DFT results

| compound | symmetry | functional | remark | result |
|---|---|---|---|---|
| Ti₄Ta₂Nb₂Mo | #2 | r2SCAN meta-GGA | - | second-order elastic constant C24 0.7 GPa; second-order elastic constant C25 -2.3 GPa; second-order elastic constant C26 1.0 GPa; second-order elastic constant C34 3.2 GPa; second-order elastic constant C35 -1.5 GPa; second-order elastic constant C36 -3.0 GPa |
| Sm₃Ru₂Ge₂ | #57 | r2SCAN meta-GGA | metallic, and in good metals electrons carry most of the heat | ratio of bulk to shear moduli (K/G) 2.48; longitudinal wave velocity 4.19 km/s; transverse speed of sound 2.15 km/s; Debye-averaged speed of sound 2.40 km/s; Debye temperature (ΘD) 257 K; amorphous limit of the lattice thermal conductivity 0.61 W/mK |
| thortveitite-type copper(II) pyroarsenate | - | r2SCAN+U | - | nearest-neighbour bond length d(As–O) 1.70 Å; nearest-neighbour bond length d(Cu–O) 1.96 Å |
| BaAgInSe3 | P21/m | r2SCAN+rVV10 | - | ΔE(VB1–VB2) 0.31 eV |
| Cs₃AsSe₄ | #62 | r2SCAN+rVV10 | - | Vzz(As) 1.41 ×10²¹ V/m²; EFG asymmetry parameter η at the As site 0.61; absolute value of eQV_zz/h at the arsenic nucleus 10.6 MHz; highest-frequency As NQR line 5.63 MHz |
| CeNiRhAs₂ | #129 | r2SCAN meta-GGA | - | largest magnetic moment from the spin density integrated over an atomic sphere 0.87 Bohr magnetons |
| Li₆NiCo(CO₃)₂(PO₄)₂ | #6 | r2SCAN+U | - | V/N 10 A^3/atom |
| ordered CoTe₀.₅Se₁.₅ | #12 | r2SCAN+rVV10 | - | calculated band gap Eg 0.0 eV |
| Cd2NpMoO8 | Cmmm | r2SCAN+U | - | enthalpy of formation -2.1 eV/atom |
| La4Ag3Zn | Pmm2 | r2SCAN meta-GGA | - | magnetization M 0.1 μB/atom |
| Al₁₉CrO₃₀ | #1 | r2SCAN+U | - | V/N 9 A^3/atom |
| La₃ScSi₂ | #71 | r2SCAN meta-GGA | - | slope of ln(magnetic moment) vs. ln(volume) 2.29; inverse volume compressibility 53.5 GPa |